Q: What does r2SCAN meta-GGA give for an H atom (of a hydroxyl; nearest O at 0.978 and 1.81 Å; its O has In at 2.12 Å (which has 5 O), In at 2.18 Å (5 O)) at an O vacancy holding two H (charge +2; as one H on metal and a hydroxyl; the missing O was bonded to 3 In and 1 Zn; nearest metals Zn at 1.9 Å, In at 2.2 Å, In at 2.2 Å, In at 2.7 Å and Zn at 3.3 Å) in amorphous In-Zn-O with In:Zn = 1:1 (remark: such values missed their lab check, which had only other elements; a learned potential made the glass; the structure isn't a minimum in HSE06)?
A: The ²H quadrupole coupling constant C_Q is 0.249 MHz and the asymmetry ηQ of the quadrupole coupling tensor is 0.07.

Q: What does DD-r2SCAN give for Sc_Hf in monoclinic HfO₂ (space group P2₁/c, monoclinic) (spin state with total moment 1 μB for defect charge 0 and 0 μB for defect charge -1) (remark: the same atoms are lower as another defect; such values missed their lab check)?
A: The effective mode energy in charge state 0, one-dimensional 0/-1 configuration coordinate is 29 meV, the energy released on relaxing charge state -1 from the equilibrium geometry of charge state 0 to its own is 1.37 eV, the electron–phonon coupling strength (Huang–Rhys factor) in charge state -1, from the geometry of charge state 0 is 37, the effective mode energy in charge state -1, one-dimensional 0/-1 configuration coordinate is 32 meV and the FWHM at 0 K of the luminescence from electron capture by a centre of charge 0 is 0.56 eV.

Q: What does harmonic transition-state theory on r2SCAN+rVV10//rev-vdW-DF2 give for H₂* → 2 H* on CH-precovered Ir(111) (7.8 CH/nm²) (slab area 1.03 × 10⁻¹⁴ cm² per cell) (remark: the same calculation in rev-vdW-DF2 missed its lab check on clean surfaces' barriers; a stray imaginary mode, so a lower structure may lie near; the saddle is mainly another motion than the bond's breaking)?
A: The log10 of the rate constant of the forward reaction in s⁻¹ at 200 °C is 9.5, the log10 of the rate constant of the forward reaction in s⁻¹ at 300 °C is 9.9, the log10 of the rate constant of the forward reaction in s⁻¹ at 400 °C is 10.2, the log10 of the backward rate constant in site⁻¹ s⁻¹ at 300 °C and unit coverages is 6.0 and the log₁₀ of the reaction probability per gas-surface collision at 300 °C, without blocking by the layer is -1.4.

Q: What does B3LYP-D4/C-PCM with 12 explicit outer waters give for aqueous C4H8NO4⁺ (singlet, protonated at amine N and carboxyl O ×2; ligand, in any protonation state: L-aspartate)?
A: The average number of HBs donated to the outer solvating waters is 4.3 and the mean H-bond count with outer waters (solute as acceptor) is 2.7.

Q: What does r2SCAN ΔSCF on r2SCAN+rVV10 geometries give for a C atom (in C2H5; bonded to 2 H and C, and to 3 Mo of the surface; one of 2 alike) of the adsorbed product of the step ZnEt* → Zn* + Et* (earlier: ZnEt2 dissociates at its bond to Et) on uncovered (110) face of molybdenum (areal coverage of 0.89 per square nanometer) (remark: its lab check passed, but had no case like this; the product may have lower forms)?
A: The C 1s binding energy (referenced to the Fermi level, calibrated to one measured line) is 284.62 eV.

Task: estimate the PBEsol ΔSCF on r2SCAN+rVV10 geometries result for a W atom (bonded to 6 C) of intact adsorbed W(CO)6 on clean (100) surface of TiN (areal coverage of 0.86 per square nanometer) (remark: its lab check passed, but had no case like this; its calibration, in a metal, may not carry over; less sure for a transition metal in a compound).
Answer: W 4f7/2 binding energy (referenced to the Fermi level, calibrated to one measured line) 31.88 eV

Task: estimate the LAK on r2SCAN geometries result for an In atom (bonded to 6 O at 2.15 to 2.27 Å) in amorphous In-Zn oxide (In:Zn = 5:1) (defect-free, quenched sample 2) (remark: such values missed their lab check, which had only other elements; a learned potential made the glass).
Answer: ¹¹⁵In C_Q 141 MHz

Q: What does HSE06-D3(BJ)//r2SCAN+rVV10 give for the reaction O-AlMe2* + OH → O-AlMe(OH)* + Me (ligand's substitution by a radical; following O-H* + AlMe3 → O-AlMe2* + CH4; the grafted Al is bonded to one O and one OH of the surface) on α-cristobalite SiO2(101) with 4.9 single silanols per nm² (1.63 nm² cell)?
A: The E_LUMO − E_vac of the slab after reaction, with any gaseous byproduct removed is -1.29 eV.

Task: estimate the DFT (PBEsol) result for the open step along [11-2] on the (111) surface of CoSi2 (fluorite structure, unreconstructed, terrace ending in a whole Si-Co-Si layer, one layer high, from the vicinal (153) surface with terraces 5.6 Å wide, second lowest-energy edge termination in PBEsol at midway chemical potentials, whose least coordinated atom is Si with 5 neighbours, stoichiometric, for the Co atom with 6 neighbours within 2.76 Å).
Answer: outward relaxation perpendicular to the vicinal surface relative to the bulk-terminated position 0.05 angstrom, average bond length change relative to bulk 0.0 % and centroid of the occupied d-projected DOS with respect to EF -1.91 eV

Q: What does r2SCAN-D4//ωB97X-D3(BJ) give for the gas-phase reaction Hf(CH3O)(MeCp)2(CH3) + HOSiH2OSiH2OH → Hf(OSiH2OSiH2OH)(CH3O)(MeCp)(CH3) + MeCpH (second reactant: a molecular model of a pair of neighbouring silanols; surface modeled: silica; MeCpH: 1-methylcyclopentadiene) (remark: not checked against measurements; a proton relay through the neighboring OH wasn't searched, and can be far lower)?
A: The ΔH‡ (298 K, singlet path, vs. separated reactants) is 7.9 kJ/mol.

Task: estimate the HSE06 hybrid DFT result for Y on Si's site in 4H-SiC (space group P63mc) (4H polytype, charge 0, spin 1/2, on the quasi-cubic site of Si, about Cs symmetry, nucleus: Si with 4 C at 1.86 to 1.91 Å, 1.88 Å from the atom with the most spin, mean of 3 alike).
Answer: site spin magnetisation (Voronoi-cell integration) 0.001 electrons, s-orbital spin population in the atom's PAW sphere -0.003 electrons, spin-up minus spin-down p occupation in the atom's PAW sphere -0.007 electrons and Nd↑ − Nd↓ in the atom's PAW sphere 0.009 electrons

Task: estimate the transition-state theory with Eckart tunneling on PW6B95-D3(BJ)//ωB97X-D3(BJ) result for the abstraction reaction SiHCl₃ + CH₃ → SiHCl₂ + CH₃Cl in the gas phase.
Answer: log10 of the high-pressure-limit rate constant (cm³ molecule⁻¹ s⁻¹) at 100 °C -29.1, log10 of the high-pressure-limit rate constant (cm³ molecule⁻¹ s⁻¹) at 200 °C -25.6, log10 of the high-pressure-limit rate constant (cm³ molecule⁻¹ s⁻¹) at 300 °C -23.2 and log10 of the high-pressure-limit rate constant (cm³ molecule⁻¹ s⁻¹) at 400 °C -21.6